crystal & case & theory & remark & result \\
\hline
8-formula-unit anatase TiO₂ supercell with 1 C substituted for Ti & stress-free, space group P1, the ideal anatase cell's axes a ≤ b, single domain at 0 K and fixed strain & GGA-PBEsol & the same calculation in r2SCAN+rVV10 missed its lab check; the cell is polar, so this may be a frozen ferroelectric's response & avg. static dielectric constant κ 34.7; a-axis static dielectric constant 36.7; b-axis static k value 44.4; c-axis static dielectric constant 22.9 \\
Sc/Ta co-substituted rutile TiO₂ (2 Sc and 2 Ta per 8 f.u., each replacing one Ti) & lowest arrangement found, stress-free, space group Ima2, the ideal rutile cell's axes a ≤ b, single domain at 0 K and fixed strain & GGA-PBEsol & the same calculation in r2SCAN+rVV10 missed its lab check; a very soft mode makes the permittivity uncertain along one axis; functionals disagree on whether it's polar; the cell is polar, so this may be a frozen ferroelectric's response; undoped rutile TiO2 comes out much too soft & avg. static dielectric constant κ 280; a-axis static dielectric constant 52.2; b-axis static k value 52.2; c-axis static dielectric constant 740 \\
Ge-doped monoclinic HfO₂ (P21/c) with 18.8% of cation sites substituted & cell and ions relaxed to zero stress, single Hf₂₆Ge₆O₆₄ SQS cell & r2SCAN+rVV10 & the monoclinic phase is strongly distorted & tr(ε^S)/3 (static, relative) 18.0; smallest principal value of ε_r^S (static) 15.0; intermediate principal static dielectric constant (strain-clamped) 18.5; maximum principal value of the clamped static dielectric tensor (constant strain) 20.4 \\
ZrO₂:Ce (Pca2₁, Ce on 6.25% of cation sites) & (111) growth plane, -3% biaxial strain, disorder represented by a single quasi-random Zr₃₀Ce₂O₆₄ supercell & r²SCAN & not checked against measurements & tr(ε^S)/3 (static, relative) 26.8; κ along the surface normal of the film (static, fixed strain) 28.4; ⟨ε_∞⟩ 5.17; ε_aa(0) at fixed strain, a being the long axis 21.5; low-frequency dielectric constant along [010], clamped cell 26.8; static dielectric tensor component ε_33 at fixed strain, with 3 along the polar axis c 32.1 \\
polar orthorhombic (Pca21) Hf₀.₅Zr₀.₅O₂ with Sc on 12.5% of the cation sites and compensating vacancies on 3.12% of the O sites & (001) growth plane, -2% biaxial strain, disorder represented by a single quasi-random Hf₁₄Zr₁₄Sc₄O₆₂ supercell & r2SCAN+rVV10 & not checked against measurements; the polar phase is strongly distorted & tr(ε^S)/3 (static, relative) 27.3; κ along the surface normal of the film (static, fixed strain) 37.7; ⟨ε_∞⟩ 4.83; ε_aa(0) at fixed strain, a being the long axis 20.3; low-frequency dielectric constant along [010], clamped cell 23.8; static dielectric tensor component ε_33 at fixed strain, with 3 along the polar axis c 37.7 \\
a (101) superlattice of rutile TiO2 and SiO2 & 1 and 3 cation planes in turn, stress-free, space group P21, the ideal rutile cell's axes, single domain at 0 K and fixed strain & r2SCAN+rVV10 with PBEsol's Born charges and ε∞ & this method missed its lab check; functionals disagree on how polar it is; the cell is polar, so this may be a frozen ferroelectric's response; undoped rutile TiO2 comes out much too soft & avg. static dielectric constant κ 155; ε_⊥(ω = 0) normal to the layers 18.7; a-axis static dielectric constant 70.4; b-axis static k value 374; c-axis static dielectric constant 21.3 \\
Pca2_1 HfO₂:(La,Ti) with 12.5% La and 6.25% Ti on the cation sublattice and 3.12% charge-compensating V_O on the O sublattice & cell and ions relaxed to zero stress, single Hf₂₆La₄Ti₂O₆₂ SQS cell & r2SCAN+rVV10 & the polar phase is strongly distorted & tr(ε^S)/3 (static, relative) 25.6; ε_aa(0) at fixed strain, a being the long axis 21.8; low-frequency dielectric constant along [010], clamped cell 26.6; static dielectric tensor component ε_33 at fixed strain, with 3 along the polar axis c 28.3 \\
monoclinic (P21/c) Hf0.5Zr0.5O2 with Ca on 3.12% of the cation sites and compensating vacancies on 1.56% of the O sites & clamped to the polar phase's (001) plane at 0% biaxial strain, in its own lowest orientation, one quasi-random Zr16Hf15CaO63 cell & LDA & not checked against measurements & tr(ε^S)/3 (static, relative) 18.2; static permittivity normal to the film at fixed strain, with its long axis along the film's normal and its twofold axis in the film's plane 15.2; ⟨ε_∞⟩ 5.10; smallest principal value of ε_r^S (static) 15.0; intermediate principal static dielectric constant (strain-clamped) 19.4; maximum principal value of the clamped static dielectric tensor (constant strain) 20.2 \\
Sn-substituted perovskite BaTiO₃ (5 Sn on Ti sites per 8 formula units) & one quasi-random cell, stress-free, space group Amm2, pseudocubic axes a ≤ b ≤ c, single domain at 0 K and fixed strain & r2SCAN+rVV10 with PBEsol's Born charges and ε∞ & this method missed its lab check & avg. static dielectric constant κ 24.5; a-axis static dielectric constant 26.3; b-axis static k value 23.6; c-axis static dielectric constant 23.6 \\
rutile TiO₂ codoped with 1 B_Ti and 1 F_O per 8 f.u. & stress-free P1 phase, most stable arrangement tested, ideal rutile frame with a ≤ b, single-domain state at fixed strain and 0 K & LDA & the same calculation in r2SCAN+rVV10 missed its lab check; the cell is polar, so this may be a frozen ferroelectric's response; undoped rutile TiO2 comes out much too soft & avg. static dielectric constant κ 70.3; a-axis static dielectric constant 70.2; b-axis static k value 73.9; c-axis static dielectric constant 66.7 \\
(In, Nb) co-doped monoclinic HfO₂ (P21/c) with 6.25% In and 6.25% Nb on the cation sites & cell and ions relaxed to zero stress, single Hf₂₈In₂Nb₂O₆₄ SQS cell & r2SCAN+rVV10 & - & tr(ε^S)/3 (static, relative) 18.3; smallest principal value of ε_r^S (static) 14.8; intermediate principal static dielectric constant (strain-clamped) 19.2; maximum principal value of the clamped static dielectric tensor (constant strain) 20.7 \\
monoclinic (P21/c) HfO2 with Sc on 12.5% of the cation sites and Ta on 12.5% of the cation sites & stress-free, one quasi-random Hf24Sc4Ta4O64 cell & GGA-PBEsol & - & tr(ε^S)/3 (static, relative) 19.3; smallest principal value of ε_r^S (static) 15.7; intermediate principal static dielectric constant (strain-clamped) 19.9; maximum principal value of the clamped static dielectric tensor (constant strain) 22.2 \\
Pb-substituted m-phase HfO₂ (P21/c) with a Pb cation fraction of 6.25% and a compensating O-vacancy fraction of 3.12% & cell and ions relaxed to zero stress, single Hf₃₀Pb₂O₆₂ SQS cell & r2SCAN+rVV10 & - & tr(ε^S)/3 (static, relative) 18.4; smallest principal value of ε_r^S (static) 15.8; intermediate principal static dielectric constant (strain-clamped) 18.9; maximum principal value of the clamped static dielectric tensor (constant strain) 20.4 \\
perovskite SrTiO₃/SrHfO₃ (110) superlattice & 1 and 1 cation planes in turn, stress-free, space group P21, pseudocubic axes a ≤ b, single domain at 0 K and fixed strain & LDA & the same calculation in r2SCAN+rVV10 missed its lab check; the cell is polar, so this may be a frozen ferroelectric's response; omits the quantum motion that keeps real SrTiO3 non-polar & avg. static dielectric constant κ 38.6; ε_⊥(ω = 0) normal to the layers 50.7; a-axis static dielectric constant 46.7; b-axis static k value 43.3; c-axis static dielectric constant 26.0 \\
monoclinic (P21/c) Hf0.5Zr0.5O2 with P on 12.5% of the cation sites and compensating vacancies on 3.12% of the cation sites & stress-free, one quasi-random Zr14Hf13P4O64 cell & r2SCAN+rVV10 & - & tr(ε^S)/3 (static, relative) 19.5; smallest principal value of ε_r^S (static) 16.5; intermediate principal static dielectric constant (strain-clamped) 18.5; maximum principal value of the clamped static dielectric tensor (constant strain) 23.5 \\
polar orthorhombic (Pca21) HfO2 with Sn on 6.25% of the cation sites & stress-free, one quasi-random Hf30Sn2O64 cell & r²SCAN & - & tr(ε^S)/3 (static, relative) 21.7; ε_aa(0) at fixed strain, a being the long axis 18.9; low-frequency dielectric constant along [010], clamped cell 23.5; static dielectric tensor component ε_33 at fixed strain, with 3 along the polar axis c 22.9 \\